First-principles data

crystal  space group  functional  remark  result
intermetallic MnCo₄  R-3m  MACE-MPA-0 (machine-learned potential)  -  average volume per atom 10.8 A^3/atom
intermetallic CoAl₂  P-3m1  DFT (PBEsol)  without LO-TO splitting  highest optical phonon frequency at Γ 349 1/cm